First-principles data

CaRuIrP2 (P3221, trigonal) by r2SCAN meta-GGA (remark: metallic, and in good metals electrons carry most of the heat) → bulk over shear modulus 2.48, longitudinal sound speed 5.55 km/s, transverse sound speed 2.84 km/s, mean sound speed 3.18 km/s, Debye temperature 364 K, minimum lattice thermal conductivity 0.92 W/(m K)
ZnV3O8 (Iba2, orthorhombic) by r2SCAN+U → bulk over shear modulus 2.66, longitudinal sound speed 6.85 km/s, transverse sound speed 3.43 km/s, mean sound speed 3.84 km/s, Debye temperature 495 K, minimum lattice thermal conductivity 1.4 W/(m K)
HfNi3Ga2 (P63/mmc, hexagonal) by r2SCAN meta-GGA (remark: metallic, and in good metals electrons carry most of the heat) → bulk over shear modulus 2.41, longitudinal sound speed 5.14 km/s, transverse sound speed 2.66 km/s, mean sound speed 2.98 km/s, Debye temperature 373 K, minimum lattice thermal conductivity 1.0 W/(m K)
BaPd (P63/mmc, hexagonal) by r2SCAN meta-GGA (remark: metallic, and in good metals electrons carry most of the heat) → bulk over shear modulus 2.76, longitudinal sound speed 3.05 km/s, transverse sound speed 1.51 km/s, mean sound speed 1.69 km/s, Debye temperature 160 K, minimum lattice thermal conductivity 0.34 W/(m K)
Ni(NH3)2Cl2 (C2/m, monoclinic) by r2SCAN+U+rVV10 → bulk over shear modulus 1.97, longitudinal sound speed 4.37 km/s, transverse sound speed 2.40 km/s, mean sound speed 2.68 km/s, Debye temperature 366 K, minimum lattice thermal conductivity 1.1 W/(m K)
RuIrF6 (P312, trigonal) by r2SCAN meta-GGA → bulk over shear modulus 2.88, longitudinal sound speed 4.82 km/s, transverse sound speed 2.35 km/s, mean sound speed 2.64 km/s, Debye temperature 345 K, minimum lattice thermal conductivity 1.0 W/(m K)
LaAu5S4 (P-1) by r2SCAN meta-GGA → bulk over shear modulus 2.69, longitudinal sound speed 2.34 km/s, transverse sound speed 1.17 km/s, mean sound speed 1.31 km/s, Debye temperature 136 K, minimum lattice thermal conductivity 0.32 W/(m K)
C8H9CoNO6 (P-1, triclinic) by r2SCAN+rVV10 → bulk over shear modulus 2.36, longitudinal sound speed 4.78 km/s, transverse sound speed 2.49 km/s, mean sound speed 2.78 km/s, Debye temperature 397 K, minimum lattice thermal conductivity 1.2 W/(m K)
Ti4N3 (C2/m, monoclinic) by r2SCAN meta-GGA (remark: metallic, and in good metals electrons carry most of the heat) → bulk over shear modulus 1.63, longitudinal sound speed 9.15 km/s, transverse sound speed 5.31 km/s, mean sound speed 5.90 km/s, Debye temperature 796 K, minimum lattice thermal conductivity 2.3 W/(m K)
Hf6Sn2P (P-62m) by r2SCAN meta-GGA (remark: metallic, and in good metals electrons carry most of the heat) → bulk over shear modulus 1.99, longitudinal sound speed 4.31 km/s, transverse sound speed 2.36 km/s, mean sound speed 2.63 km/s, Debye temperature 286 K, minimum lattice thermal conductivity 0.67 W/(m K)
Ba6Y2Ti4O17 (P63/mmc) by r2SCAN meta-GGA → bulk over shear modulus 2.00, longitudinal sound speed 5.90 km/s, transverse sound speed 3.23 km/s, mean sound speed 3.61 km/s, Debye temperature 429 K, minimum lattice thermal conductivity 1.1 W/(m K)
Zr6Sn2O (P4/mnc, tetragonal) by r2SCAN meta-GGA (remark: metallic, and in good metals electrons carry most of the heat) → bulk over shear modulus 4.84, longitudinal sound speed 4.63 km/s, transverse sound speed 1.86 km/s, mean sound speed 2.11 km/s, Debye temperature 231 K, minimum lattice thermal conductivity 0.63 W/(m K)